First-principles data

Within HSE06, N occupying the oxygen site in underdense a-InGaZnO4 (ρ = 5.24 g cm⁻³) (at an O site originally bonded to Zn at 2.02 Å, Zn at 2.04 Å, In at 2.22 Å, In at 2.23 Å) (remark: a learned potential made the glass; not checked against measurements, and a related check on crystals missed; one site in one model) is found to have an O-vacancy filling reaction energy vs. ½N2 (q_empty = 0, q_filled = -1, EF at CBM, favorable below zero) of -0.29 eV and an O-vacancy filling reaction energy vs. ½N2 (q_empty = +2, q_filled = -1, EF at CBM, favorable below zero) of -0.48 eV.

the surface reaction O2(ad) → 2 O(ad) on Ru(0001) with coadsorbed cyclopentadienyl at 1.9 nm⁻² (1.59 nm² cell) was studied in harmonic transition-state theory on rev-vdW-DF2 (remark: this method missed its lab check on clean surfaces' barriers; the saddle is mainly another motion than the bond's breaking), where its log10 of the reverse reaction rate per site in s⁻¹ at unit coverages and 300 °C equals -19.7.

Within optB88-vdW//r²SCAN+rVV10, the reaction O-H* + Ru(cymene)(chd) → O-Ru(cymene)(chd·H)* (Ru(cymene)(chd) = (1,3-cyclohexadiene)(p-cymene)ruthenium) at a full inhibitor layer of (dimethylamino)trimethylsilane (bound by SiMe3(NMe2) + H* → SiC3H9* + C2H7N; 0.7 per nm²) on methylated amorphous SiO2 with 2.8 Si-CH3/nm² and 1.4 OH/nm² (model of SiOCH) (1.45 nm² cell) (remark: not checked against measurements; one patch of a glass that a learned potential made; the slab may have a lower form) is found to have a final-state energy with products adsorbed, relative to reactants at infinite separation of -0.85 eV.

Germanium interstitial migration in wurtzite gallium nitride (P63mc) (path: the lowest for long-range travel within one plane, charge +2) was studied in PBEsol (remark: a rival form or path lies close; not checked against measurements), where its pressure derivative of the migration barrier, dE_m/dP equals 0.5 Å3, its rate of change of the diffusion barrier with equibiaxial tensile strain in the (001) plane equals -184 meV/%, its min. dE_m/dε over orientations (uniaxial stress ∥ [100], tensile ε > 0) equals -130 meV/% and its maximum strain derivative of the migration barrier over orientations, uniaxial stress along [100] (tensile strain positive) equals -13 meV/%.

Si2H6(ads) → SiH3SiH2(ads) + H(ads) on Mo(110) at a (CH3)3CN precoverage of 2.9 nm⁻² (1.75 nm² cell) was studied in harmonic transition-state theory on RPBE//rev-vdW-DF2 (remark: an adsorbed state may be short-lived; the saddle is mainly another motion than the bond's breaking), where its log10 of the reverse reaction rate per site in s⁻¹ at unit coverages and 300 °C equals -9.5.

aqueous-phase Ge–H bond breaking by F⁻ attack on a GeH(GeH3)2–H cluster representing germanium (1 further explicit water, etchant at 1 mol/L, direct path with no adduct) was studied in B3LYP-D4/C-PCM (remark: this method missed its lab check; with so few waters the separated reactants lie too high, so the etchant seems too reactive; ωB97M-V's barriers for Ge and SiGe are far above those from measured etch rates), where its Gibbs free energy rise ΔG (25 °C, between the two barrier-defining points of ωB97M-V) equals 153.3 kJ mol⁻¹.

Within rev-vdW-DF2 with HSE06 band edges, a substitutional fluorine impurity at the oxygen site in copper(I) oxide (Pn-3m) (with the pure elements as reservoirs) (remark: not checked against measurements) is found to have a formation energy for EF in the middle of the band gap of 0.24 eV and a favoured charge state with the Fermi energy at the middle of the band gap of -1 e.

a single Ir adatom on Ir(110)-(1×2), with missing rows was studied in RPBE (remark: the same calculation in r2SCAN+rVV10 missed its lab check on barriers), where its adatom migration barrier for hopping in the most favorable direction equals 1.159 eV and its Ed (hopping, second easiest direction) equals 1.248 eV.

A Hf atom (in C6H18HfN3; bonded to 3 N, and to Si of the surface) of the adsorbed product of the step Si-H* + Hf(NMe2)4 → Si-Hf(NMe2)3* + HNMe2 on hydrogen-passivated Si0.5Ge0.5(100)-2×1 surface (one H on each dimer atom) (coverage 0.82 per nm²) was studied in r²SCAN+rVV10 (remark: one random arrangement of the alloy; the product may have lower forms), where its shortest Hf–N bond length equals 2.00 Å, its Hf-N bond length (max) equals 2.01 Å, its r(Hf_ads–Si_surf) equals 2.76 Å and its height z (z = 0 at the top heavy atom of the adsorbate-free surface) equals 2.9 Å.

The band of the bend of SiH bonded to three Si (2 modes per cell) at the reacting site after the step Si-H* + HfI4 → Si-HfI3* + HI on Si(100)-(2×1), with one H on each dimer atom (1.2 nm² cell) was studied in r²SCAN+rVV10 (remark: the product may have lower forms), where its intensity-weighted mean harmonic frequency equals 611 cm⁻¹ and its vibrational wavenumber in the harmonic approximation with hydrogen exchanged for deuterium equals 453 cm⁻¹.

Within PBEsol, W5 cluster on Al(111) (lowest form found, unreacted with the surface) (remark: the same calculation in r2SCAN+rVV10 missed its lab check; rests on an intact structure that is metastable against reacting with the surface) is found to have a binding energy per atom relative to isolated adatoms (positive = bound) of 2.08 eV, an adatom detachment energy (one atom, final state an isolated adatom) of 2.66 eV, a formation energy per metal atom (reference: bulk metal) of 2.40 eV and an average energy per atom needed to remove all atoms of the cluster from the surface to vacuum as free atoms of 6.74 eV.

The etch step (*N)2(*NH)Ge(NH2) + HF(g) + H2O(g) → (*N)2(*NH)GeF + H2O(g) + NH3(g) (HF replacing NH2, with H2O as the proton's relay; Ge in place of the reacting Si atom) on β-Si3N4(0001) with NH2 and NH coverages of 6.0 and 6.0 nm⁻² (1.50 nm² cell) was studied in r²SCAN+rVV10, where its post-reaction outward dipole of the simulation cell minus that of the pre-reaction surface (any gas-phase product excluded) equals -0.19 e Å.

an isolated system of one neutral zirconium atom and one neutral tantalum atom (lowest electronic state found, positive if the Ta end is positive) was studied in scalar-relativistic r²SCAN, where its dipole moment with the atoms 0.35 Å apart equals -1.45 D, its dipole moment with the atoms 0.4 Å apart equals 0.29 D, its dipole moment with the atoms 0.45 Å apart equals -1.53 D, its dipole moment with the atoms 0.5 Å apart equals -0.44 D, its dipole moment with the atoms 0.6 Å apart equals 0.75 D and its dipole moment with the atoms 0.7 Å apart equals 0.69 D.

Within HSE06 on r²SCAN geometries, a Zn atom (bonded to 4 O; 3.54 Å from the defect) at an O vacancy (charge +2; the missing O was bonded to 2 In, 1 Ga and 1 Zn; nearest metals In at 2.3 Å, In at 2.3 Å, Zn at 2.5 Å, Ga at 2.9 Å and In at 3.3 Å) in amorphous In-Ga-Zn oxide (In:Ga:Zn = 5:1:3) (remark: such values missed their lab check; a learned potential made the glass; the structure isn't a minimum in HSE06; includes a lasting rearrangement of the glass) is found to have a ⁶⁷Zn quadrupole coupling constant (C_Q) of 26.9 MHz.

An In atom (bonded to 5 O; 3.57 Å from the defect) at an O vacancy (charge 0; the missing O was bonded to 2 In and 1 Ga; nearest metals Ga at 1.4 Å, In at 1.8 Å, In at 2.3 Å, Zn at 2.7 Å and Zn at 3.4 Å) in amorphous In-Ga-Zn-O (In:Ga:Zn = 4:2:3) was studied in LAK on r²SCAN geometries (remark: such values missed their lab check, which had only other elements; a learned potential made the glass; the sign means little, as η is near 1), where its nuclear quadrupole interaction constant C_Q(¹¹⁵In) equals -163 MHz.

Within HSE06, an O vacancy with added 2 H near the interface of amorphous HfO2 on amorphous In3GaZn2O8 (0.5 Å into the amorphous In3GaZn2O8 from interface 1) (remark: one site in one model) is found to have a total spin moment in charge state +2 of 0.00 μB.

the aqueous oxidation of the Si-Si bond of Si(SiH3)(OH)2-SiH3 (a cluster model of silicon) by peracetic acid (3 further explicit waters, etchant at 1 mol/L, an alternative to the lowest path found, multistep oxidation) was studied in PBE0-D3(BJ)/SMD//B3LYP-D4 (remark: this method missed its lab check; rough, as a constrained structure stands in for a saddle), where its Δ‡G at 25 °C (greatest increase from the reactants or any preceding local minimum) equals 77.7 kJ mol⁻¹.

The reaction HfCl4 → HfCl3* + Cl* (dissociative adsorption) on RuO2(110) clean surface (1.18 nm² cell) was studied in transition-state theory on rev-vdW-DF2//r²SCAN+rVV10 (remark: r2SCAN+rVV10 missed its lab check on barriers; a higher saddle may lie on the way; its electronic state is in doubt; r2SCAN+rVV10's magnetism here may be an artefact), where its log10(k/s⁻¹) from the adsorbed state at 100 °C equals 4.9, its log10(k/s⁻¹) from the adsorbed state at 200 °C equals 6.7, its log10(k/s⁻¹) from the adsorbed state at 300 °C equals 7.9 and its log10(k/s⁻¹) from the adsorbed state at 400 °C equals 8.7.

Within scalar-relativistic Hartree-Fock, an isolated system of one neutral scandium atom and one neutral bromine atom (lowest electronic state found, relative to the separate atoms) (remark: not checked against measurements) is found to have an interatomic potential at 0.25 Å of 7981.0 eV, an interatomic potential at 0.3 Å of 5209.4 eV, an interatomic potential at 0.35 Å of 3607.3 eV, an interatomic potential at 0.4 Å of 2569.8 eV, an interatomic potential at 0.45 Å of 1801.4 eV and an interatomic potential at 0.5 Å of 1298.5 eV.

A substitutional iron impurity at the hafnium site in monoclinic hafnia (charge -2, spin 2, about C1 symmetry, nucleus: Hf with 7 O at 1.96 to 2.29 Å, 3.85 Å from the atom with the most spin) was studied in HSE06 (remark: hardly checked against measurements for such a metal; the isotropic part lacks core polarization), where its principal component of A(¹⁷⁷Hf) with the smallest absolute value equals 2.42 MHz, its hafnium-177 hyperfine interaction tensor eigenvalue with the middle absolute value equals 2.57 MHz and its principal component of A(¹⁷⁷Hf) with the largest absolute value equals 2.92 MHz.

Butanethiol adsorbed on pristine Si–Co–Si trilayer-terminated CoSi2(111) (1.10 nm² cell) was studied in r²SCAN+rVV10, where its closest S···Co contact, S of the molecule to Co of the surface equals 2.25 Å and its net molecular charge in the adsorbed state (Bader partitioning) equals 0.08 e.

Within rev-vdW-DF2, Ni/Si-terminated NiSi(010) with one Si atom 5.0 Å below the surface replaced by N (axes b < a < c) (remark: this method missed its lab check on pure metals) is found to have an energy change on replacing one silicon atom with nitrogen drawn from gaseous NH3 less 3/2 H2, the removed atom going to solid silicon of 3.72 eV.

Within LDA on r²SCAN+rVV10 geometries, B in place of Al at the 180° domain wall on (10-10) in wurtzite AlN (the zigzag inversion boundary IDB*, at +2% biaxial strain across the polar axis, charge 0, one defect per 93 Å² of wall, wall moving held flat) (remark: not checked against measurements) is found to have an energy barrier for the domain wall to step through the defect in the easier direction of 2.250 eV, an activation energy for the domain wall to step through the defect (harder direction) of 2.260 eV, an overall energy barrier for the domain wall to pass the defect, easier direction of 2.445 eV, an overall activation energy for the domain wall to cross the defect, harder direction of 2.445 eV and an activation energy for motion of an equal area of pristine domain wall of 2.367 eV.

one Ta atom on substrate-free monolayer 1H-WSe2 with a W-centred vacancy including three of its first-shell Se atoms (cut from the top face) (where it lands from above) was studied in r²SCAN+rVV10 (remark: this method missed its lab check), where its height above the mid-plane of the sheet equals 0.27 Å.

Within rev-vdW-DF2, CH3CH* → CH2CH* + H* on the Si-terminated Mo3Si(110) surface is found to have a r(C···H) of the scissile bond in the transition structure of 1.75 Å, a TS imaginary mode frequency with a frozen slab (absolute value) of 622 cm⁻¹, a net Bader charge on the adsorbate in the activated complex of -1.11 e and a change in forward activation energy on including zero-point energy of -0.12 eV.

Within B3LYP-D4/C-PCM with no outer waters, aqueous [In(C2H4NO2)(H2O)4]²⁺ (octahedral, singlet, ligand bound by 1 O on N and 1 carbonyl O, protonated at amide N; ligand, in any protonation state: acetohydroxamate) is found to have a distance from the most positive H to its bonded O atom of 0.974 Å, a ZPVE of 438.0 kJ mol⁻¹ and a coordination number of In of 6.

A substitutional cobalt impurity at the magnesium site in magnesium oxide (Fm-3m) (charge +1) was studied in r2SCAN, where its distance of the cobalt atom from its nominal lattice position equals 0.00 Å.

the gas-phase ion-pair formation e⁻ + SiHMe2Cl → SiHMeCl⁺ + CH3⁻ + e⁻ was studied in r²SCAN-D4//ωB97X-D3(BJ) (remark: not checked against measurements), where its thermochemical threshold at 0 K equals 11.10 eV.

A substitutional lithium impurity at the zinc site in sphalerite zinc telluride was studied in DD-RSH-CAM + a hydrogenic model with r²SCAN's band mass (remark: spin-orbit coupling matters here, and is left out; this method missed its lab check), where its E(0/−) - E_VBM equals 0.07 eV and its E_CBM - E(0/−) equals 2.73 eV. In experiments on ZnTe (F-43m), the defect level above the valence band is 60.5 meV (for Li, acceptor).

the reaction Ru(acac)3* → Ru(CH3C(O)CC(CH3)O)(acac)2* + H* on Al-terminated RuAl(100) precovered with 1.2 acac per nm² (1.61 nm² cell, acac: acetylacetonate) was studied in harmonic transition-state theory on RPBE//rev-vdW-DF2 (remark: the barrier may be too high, as the path starts above the reactants' lowest state; may be too fast, as any rise to the separated fragments isn't counted), where its log10 of the forward rate constant in s⁻¹ at 200 °C equals -16.9, its log10 of the forward rate constant in s⁻¹ at 300 °C equals -11.9 and its log10 of the forward rate constant in s⁻¹ at 400 °C equals -8.3.

Within r2SCAN, a substitutional mercury impurity at the zirconium site in baddeleyite (zirconium dioxide) (net spin 0 μB at charge 0 and 1 μB at charge -1, in a metastable form at charge 0) (remark: one charge is never the lowest (negative U)) is found to have a mass-weighted atomic displacement between the relaxed 0 and -1 charge states of 2.72 amu^½ Å and a largest shift in atomic position between the relaxed 0 and -1 charge states of 0.19 Å.

the reactant complex of the gas-phase oxidative addition Rh(C2H4)(acac) + H2O → RhH(C2H4)(acac)(OH) (singlet; acac: acetylacetonate) was studied in ωB97X-D3(BJ), where its O-H internuclear distance for the bond broken in going from reactants to products equals 0.97 Å, its bond order (Mayer) of the O–H bond broken on going from reactants to products equals 0.95, its d(Rh–O) for the bond formed by the reaction equals 2.15 Å, its Rh-O Mayer bond order (bond formed by the reaction) equals 0.38, its d(Rh–H) for the bond formed by the reaction equals 2.47 Å and its Rh-H Mayer bond order (bond formed by the reaction) equals 0.00.